Computed values

| compound | space group | case | theory | remark | result | lab value |
|---|---|---|---|---|---|---|
| tetragonal cesium lithium magnesium sulfide CsLiMgS2 (100) surface | I-4m2, No. 119 | 4.2 Å thick film | SCAN+rVV10 | - | EA 1.39 eV | - |
| tetragonal Mg-Y compound Mg2Y3 | P4/mmm, No. 123 | - | HSE12s | - | computed band gap 0.00 eV | - |
| Rb2TeBr6 | I4/m | Se substituting for Br (1-fold site), 1 in 24 | PET-OMat-S (machine-learned potential) | - | energy of substitution 1.85 eV | - |
| hexagonal yttrium lutetium scandium oxide Y2LuScO6 (11-20) surface | P-6m2, No. 187 | 7.2 Å thick film | HSEsol+SOC | - | computed smallest direct gap 4.175 eV | - |
| monoclinic Cu2GeO3 (010) surface | Cc, No. 9 | 15.9 Å thick film | WC | doubtful: the cells may differ in a second way, such as a distortion that only some of them made, so their differences needn't come from the stated change | EA 5.11 eV | - |
| monoclinic ordered LaSi0.5Ge0.5 | P21/m, No. 11 | - | LDA | - | mean density of states in a window of roughly ±0.4 eV centred on E_F 0.832 states/eV per atom | - |
| orthorhombic iridium boride IrB2 | Pmmn, No. 59 | - | MS-PBEl | - | computed band gap 0.00 eV | - |
| trigonal cesium manganese indium chloride CsMnInCl6 (11-20) surface | P312, No. 149 | 6.5 Å thick film | PBEsol | - | highest spin moment of any atom 4.232 μ_B | - |
| triclinic Nb-Ru-Ir compound Nb4Ru5Ir | P-1, No. 2 | - | PET-OMAD-S (machine-learned potential) | - | bulk modulus B_0 250 GPa | - |
| orthorhombic PbCd3Se2Te2 (010) surface | Amm2, No. 38 | 10.1 Å thick film | MS-PBEl | - | E_vac − E_VBM 5.14 eV | - |
| monoclinic thallium selenide Tl2Se5 (110) surface | C2/m, No. 12 | 12.3 Å thick film | BEEF-vdW | doubtful: it includes the strain energy of another functional's geometry | γ_surf 0.18 J/m^2 | - |
| MoSTe | - | freestanding sheet | PBEsol | - | E_vac − E_VBM 5.17 eV | - |
| trigonal barium lanthanum zinc silicide BaLaZn2Si2 | P-3m1, No. 164 | - | r²SCAN | - | mean density of states in a window of roughly ±0.4 eV centred on E_F 0.476 states/eV per atom | - |
| orthorhombic Sr-Ag-Zn-In compound SrAgZn2In (100) surface | Imm2, No. 44 | 8.6 Å thick film | HSE06 | - | mean density of states in a window of roughly ±0.2 eV centred on E_F 0.427 states/eV per atom | - |
| Fr2TlRhF6 | Fm-3m | Mg substituting for Tl, 1 in 4 | HSE06 | - | net μ_spin per cell 1 μ_B; highest spin moment of any atom 0.310 μ_B | - |
| orthorhombic gallium sulfide GaS | Pnnm, No. 58 | - | PBEsol | - | computed band gap 1.86 eV | GaS (phase not stated): band gap = 2.5 eV (indirect, bulk) |
| AuGaSe2 | I-42m | - | PET-OMAD-S (machine-learned potential) | - | Voigt–Reuss–Hill shear modulus 8.51 GPa; Young's modulus (Voigt–Reuss–Hill average) 23.32 GPa; elastic constant C11 53.95 GPa; elastic constant C12 44.68 GPa; elastic constant C13 11.90 GPa; elastic constant C33 40.73 GPa | - |
| triclinic cesium iron oxide Cs4FeO3 | P-1, No. 2 | neutral oxygen interstitial, 32-atom supercell, referenced to the pure elements | r²SCAN | - | formation enthalpy -3.00 eV | - |
| monoclinic Y6CSe3S2 | C2/m, No. 12 | - | PET-MAD-S 1.6 (machine-learned potential) | without LO-TO splitting | highest-frequency Γ mode without LO–TO splitting 397 cm⁻¹ | - |
| tetragonal yttrium scandium antimonide Y4ScSb5 (100) surface | I4/m, No. 87 | 19.1 Å thick film | PBEsol | - | γ_surf 0.87 J/m^2 | - |
| trigonal hafnium titanium bismuth phosphide HfTi3Bi2P2 (11-20) surface | P3m1, No. 156 | 3.7 Å thick film | HSE06 | - | mean density of states in a window of roughly ±0.2 eV centred on E_F 0.417 states/eV per atom | - |
| Nb2V3Fe | R-3m | Mn substituting for Fe, 1 in 4 | r²SCAN | - | mean density of states in a window of roughly ±0.4 eV centred on E_F 0.853 states/eV per atom | - |
| monoclinic cesium ruthenium oxide Cs4RuO4 (010) surface | C2/m, No. 12 | 6.6 Å thick film | HSE06 | - | E_vac − E_VBM 1.72 eV | - |
| hexagonal Ca-Rh-In compound Ca2RhIn3 | P63/mmc, No. 194 | - | r²SCAN+SOC | - | mean density of states in a window of roughly ±0.4 eV centred on E_F 0.472 states/eV per atom | - |
| Ga4Al2P3Sb3 | Pm | neutral Sb vacancy (next to 2 Al and 2 Ga), 24-atom cell | PBEsol | - | computed ε(lowest unoccupied) − ε(highest occupied) 0.000 eV | - |
| orthorhombic Tl2PdClBr3 | Amm2, No. 38 | - | PET-OMat-S (machine-learned potential) | - | lowest ω_opt(Γ) (< 0 if imaginary) 24.87 cm⁻¹ | - |
| alpha-V2O5 | - | - | r²SCAN | - | lattice parameter along the a axis 3.549 Å; unit-cell parameter b 11.59 Å; c-axis length 4.272 Å | a = 11.52 Å (oP14, on the paper's own axes) |
| trigonal Ga6N2P3As | P3m1, No. 156 | neutral phosphorus vacancy defect (site 1 of 3), 36 atoms/cell | TM | - | computed ε(lowest unoccupied) − ε(highest occupied) 0.000 eV | - |
| rhombohedral Ti-Nb-Ir compound Ti3Nb3Ir2 | R32, No. 155 | neutral niobium vacancy defect, 32 atoms/cell | r²SCAN | - | average outward displacement of the defect's nearest neighbors -0.033 Å; maximum displacement of a host atom from its unrelaxed position 0.340 Å | - |
| monoclinic ordered ZrSe0.5S0.5 | Pc, No. 7 | - | HSE03 | doubtful: the gap is so narrow that the bands may be crossed or inverted | computed band gap 0.14 eV | - |
| rhombohedral Mo-Pd compound MoPd2 (0001) surface | R-3m, No. 166 | 20.2 Å thick film | MEAM (force field) | - | γ_surf 1.11 J/m^2 | - |
| monoclinic La-Ru-Sn compound La3RuSn (010) surface | P21/m, No. 11 | 10.9 Å thick film | PBEsol | - | mean density of states in a window of roughly ±0.2 eV centred on E_F 0.850 states/eV per atom | - |